Computed values

HSE06 ΔSCF on r²SCAN+rVV10 geometries gives a C atom (in C6H16NSi; bonded to 3 H and C; one of 2 alike) of the adsorbed product of the step O-H* + SiMe3(NEt2) → O-SiMe2(NEt2)* + CH4 on α-cristobalite SiO2(101) with 4.9 single silanols per nm² (coverage 0.61 per nm²) (remark: not checked against measurements; the product may have lower forms) a core-level C 1s binding-energy shift (relative to C bonded to 3 H and C in gaseous SiMe3(NEt2)) of 0.11 eV.
r²SCAN on r²SCAN+rVV10 geometries predicts that the reaction Ge-Se + H2O → Ge-OH + H-Se of one molecule with one Ge-Se bond in amorphous GeSe (at one 2.47 Å bond picked as typical, with the attacked Ge bonded to 2 Se and 2 Ge, and the leaving Se to 3 Ge at angles of 111° and 116° to the bond) (remark: barely checked against measurements; a learned potential made the glass; probably about 0.2 eV too low, to judge by coupled cluster on molecules) has a transition-state energy (relative to the free gas and the empty glass) of 1.70 eV and an activation barrier (from the molecule's lowest state beside the bond) of 1.69 eV.
r²SCAN with a full core hole predicts that an O atom (neighbours Ga at 1.87 Å (which has 4 O), Ga at 1.87 Å (4 O), Ga at 2.07 Å (3 O); 3.14 Å from the defect) at an O vacancy (charge 0; the missing O was bonded to 3 Ga; nearest metals Ga at 1.4 Å, Ga at 1.5 Å, Ga at 2.8 Å, Ga at 3.4 Å and Ga at 3.6 Å) in amorphous gallium zinc oxide with an atomic Ga:Zn ratio of 2:1 (broadening width 1 eV, energies corrected to reproduce the experimental peak in ZnO) (remark: such values missed their lab check; a learned potential made the glass; includes a lasting rearrangement of the glass) has an onset of the O K-edge absorption (where the cross-section reaches 0.25 Mb) of 532.43 eV, a centroid of the O K-edge absorption (over 528 to 548 eV) of 538.37 eV and a peak energy of the O K-edge absorption (the only peak) of 534.1 eV.
r²SCAN molecular dynamics gives one impact of a neutral 25 eV Ar atom on aminated monoclinic HfO2(001), with 3.8 bridging NH2 and 3.8 bridging OH per nm², after adding 3.8 HF per nm² (incidence ⊥ surface, F 0.12 Å off the incident axis at height 0.3 Å, Hf 1.94 Å off it at depth 0.8 Å, slab T = 0 K, depth from the top host atom (+ below, − above)) (remark: the total energy wasn't well conserved; one trajectory, not a mean) a kinetic energy of the projectile (at 70 fs) of 0.02 eV, a kinetic energy of the projectile (at 110.5 fs) of 0.94 eV, a kinetic energy of the projectile (at 160 fs) of 1.44 eV, a kinetic energy of the projectile (at 184 fs) of 1.46 eV, a kinetic energy of the projectile (at 206.5 fs) of 1.49 eV and a kinetic energy of the projectile (at 251.5 fs) of 1.56 eV.
r²SCAN+rVV10//rev-vdW-DF2 predicts that HCOOH(ads) → HCOO(ads) + H(ads) on Ru(10$\bar{1}$5) at a C$_2$H$_5$ precoverage of 5.9 nm⁻² (cell cross-section 1.35 nm^2) (remark: the same calculation in rev-vdW-DF2 missed its lab check on clean surfaces' barriers; the layer has a lower arrangement that the search missed; the layer rearranges into a higher form than its reference, and a lower one may exist; the search may have missed a lower arrangement of the layer) has an energy of the transition state less that on the clean surface, both relative to the gas of 0.56 eV.
PBEsol predicts that a single titanium adatom at the B-type step edge, with its triangular microfacet, on rhodium (111) (remark: the same calculation in r2SCAN+rVV10 missed its lab check on metal adatoms) has an adsorption energy at the step's foot, from the free atom (negative if bound) of -7.659 eV.
r²SCAN+rVV10//rev-vdW-DF2 gives Al(N(CH3)2)Cl2 adsorbed on Al/Cu-terminated η2-CuAl(001) (axes b < c < a) (remark: the same calculation in rev-vdW-DF2 missed its lab check) an adsorption energy (negative if bound) of -2.87 eV and a formation energy (against Al(s), CH4(g), NH3(g), HCl(g) and H2(g)) of -3.25 eV.
ωB97M-V/C-PCM//B3LYP-D4 predicts that the aqueous cleavage of the Ge-N bond of Ge(OH)3-NHGeH3 (a cluster model of germanium oxynitride) by H2O2 (keeping its O-O bond) (3 further explicit waters, etchant at 1 mol/L, associative path) (remark: this method missed its lab check; the change with temperature is unreliable) has a log10 of the Eyring rate per bond in s⁻¹ (80 °C, 1 mol/L of etchant) of 1.6.
r²SCAN+rVV10 predicts that the band of the Hf-Cl stretch of Cl bonded to Hf (3 modes per cell) at the reacting site before the step O-H* + O-HfCl3* → (O)2HfCl2* + HCl (earlier: HfCl4 binds at O-H and loses Cl as HCl) on Si(100)-(2×1), with one OH and one H on each dimer, and every OH on the same side of the row (1.2 nm² cell) has a mean length of the stretching bonds of 2.347 Å and a Cartesian force constant between the bond's two atoms (along the bond) of 12.9 eV/Å².
HSE06 predicts that Be on Si's site next to N on C's site in 4H-SiC (P63mc) (in its lowest form at each charge) (remark: not checked against measurements) has a change in formation energy at a hydrostatic volume change of -1.5% (charge -1, Fermi level at the valence band top) of -87 meV, a change in formation energy at a hydrostatic volume change of +1.5% (charge -1, Fermi level at the valence band top) of 77 meV, a change in formation energy at -2% biaxial strain in the (001) plane (charge -1, Fermi level at the valence band top) of -341 meV, a change in formation energy at +2% biaxial strain in the (001) plane (charge -1, Fermi level at the valence band top) of 107 meV, a change in formation energy at -1% strain under uniaxial stress along [100] in the most favourable orientation (charge -1, Fermi level at the valence band top) of -116 meV and a change in formation energy at +1% strain under uniaxial stress along [100] in the most favourable orientation (charge -1, Fermi level at the valence band top) of 6 meV.
LAK predicts that C interstitial in a TiN(001)/amorphous HfO$_2$/TiN(001) stack (site: outer electrode plane at interface 1, sheet concentration: 8.6×10¹³/cm²) (remark: one site in one model; not checked against measurements) has a formation energy at the electrode's Fermi level (against graphite) of 2.08 eV.
HSE06 predicts that near-interfacial oxygen vacancy in the GeO$_2$/Ge(111) system (2-coordinated site (all Ge) in amorphous GeO$_2$, 3.0 Å away from interface 1) (remark: one site in one model) has a net spin moment (charge state +2) of 0.00 μB and a shortest distance across the vacancy, Ge-Ge (charge state +2) of 5.52 Å.
HISS gives an interstitial O2 molecule in amorphous In-Zn oxide (In:Zn = 1:3) (mean over sites beside voids) (remark: a learned potential made the glass; not checked against measurements, and a related check on crystals missed) an effective correlation energy U of 0.54 eV.
PBEsol ΔSCF on r²SCAN+rVV10 geometries predicts that a surface Mo atom (bonded to 10 Mo, and to Cl of the adsorbate; 0.1 Å above the adsorbate-free surface's top heavy atom; one of 2 alike) beside intact adsorbed SiMeCl3 on clean Mo(110) (adsorbate coverage of 0.89 per nm²) (remark: its lab check passed, but had no case like this; at best metastable, as a reacted form is lower) has a core-level Mo 3d5/2 binding energy (from the Fermi level, calibrated to one measured line) of 227.73 eV and a core-level Mo 3d5/2 binding-energy shift (relative to the substrate's own line) of -0.16 eV.
rev-vdW-DF2 predicts that a cluster of 5 Nb atoms on graphene (minimum-energy configuration found, non-reacted with the surface) (remark: the same calculation in r2SCAN+rVV10 missed its lab check; the program warned about an electronic state) has a binding energy per atom against free atoms (positive if bound) of 4.77 eV.
DD-RSH-CAM gives rhenium at the lithium position (Re$_{Li}$) in ferroelectric lithium metaniobate (No. 161) (remark: a charge may not be stable) an emission width at 300 K (electron capture at charge +4) of 0.77 eV.